{"formula": "GaBP2", "sg": "P-4m2, no. 115", "xc": "PBE", "formation energy [eV/atom]": -0.2}